## amorphous InGaZnO4 of low density (5.24 g/cm³), Ga atom (with a share of the trapped electrons; neighbours O at 1.85, 1.96 and 2.06 Å; nearest metal Zn at 2.41 Å; 1.71 Å from the defect) at an O vacancy (charge 0; the missing O was bonded to 2 Ga and 1 Zn; nearest metals Ga at 1.7 Å, Ga at 1.8 Å, Zn at 1.9 Å, Zn at 2.9 Å and Zn at 3.6 Å)
LAK ΔSCF on r2SCAN geometries results
remark: not checked against measurements; a learned potential made the glass
core-level Ga 2p binding-energy shift (relative to its element's mean in the defect-free film): -0.44 eV